Calculated properties

r2SCAN+rVV10 run on GaAgTeI2 (space group #8), temperature: 500, phases: crystal finished: volume of the crystal at 500 K, by ab initio dynamics = 34.83 Å³ per atom
r²SCAN run on Ag4TeO5 (space group #87), temperature: 500, phases: crystal finished: volume of the crystal at 500 K, by ab initio dynamics = 14.30 Å³ per atom